Computed values

According to optB88-vdW//r2SCAN+rVV10, the reaction N-H* + Hf(MeCp)2Me(OMe) → N-Hf(MeCp)2Me* + MeOH (Hf(MeCp)2Me(OMe) = methoxo(methyl)bis(methylcyclopentadienyl)hafnium) on NH2-functionalized α-cristobalite SiO2(101) (4.9 groups nm⁻²) (simulation cell cross-section 1.63 nm²) (remark: r2SCAN+rVV10 missed its lab check on barriers; the slab has a lower form; the surface is metastable, as it has a lower form) has a reaction barrier from the adsorbed state of 1.26 eV and an ETS relative to the separated reactants of 0.10 eV.
At the r2SCAN+rVV10 level, Si2Cl6 adsorbed on a full inhibitor layer of butanethiol (bound by BuSH → C4H9S* + ½ H2; 5.6 per nm²) on bare TiN(100) (1.78 nm² cell) (remark: the reference layer relaxed to a lower form) shows a shortest distance from the molecule's Cl to an inhibitor's H of 2.88 Å, an elevation of the precursor's Si above the highest non-hydrogen atom of the undisturbed layer of 3.6 Å and a Bader charge of the adsorbate of 0.00 e.
At the transition-state theory on r2SCAN+rVV10 level, the reaction O-H* + HfCl4 → O-HfCl3* + HCl at a full inhibitor layer of butanethiol (bound by BuSH + NH2* → C4H9S* + NH3; 3.8 per nm²), less one molecule per cell, on (001)-oriented monoclinic HfO2 with an aminated surface of 3.8 NH2 bridges and 3.8 OH bridges per nm² (supercell area 1.06 nm², p_gas = 10 Pa) (remark: not checked against measurements; no saddle was found; the products lie above the transition state; the slab has a lower form; with estimated vibrations) shows a log10 of the reactive sticking probability at 250 °C of -0.1.
According to transition-state theory on r2SCAN+rVV10, the reaction [C4H6O2]H* + RuO4 → [C4H6O2]ORuO2(OH)* at a full inhibitor layer of butanoic acid (bound by nPrCOOH → C4H7O2* + ½ H2; 6.3 per nm²) on clean Ru(0001) (supercell area 1.57 nm², p_gas = 10 Pa) (remark: not checked against measurements; an unconfirmed saddle; with estimated vibrations) has a log kb (base 10, backward reaction, s⁻¹) at 250 °C of -8.5 and a log10 of the reactive sticking probability at 250 °C of -10.6.
At the r2SCAN+rVV10 level, the reaction Cu(dmap)2 → C10H23CuN2O2* + H* (by C-H scission; Cu(dmap)2 = bis(1-dimethylamino-2-propoxo)copper) on clean Cu(111) (simulation cell cross-section 1.48 nm²) (remark: this method missed its lab check on barriers) shows an ETS relative to the separated reactants of -1.59 eV.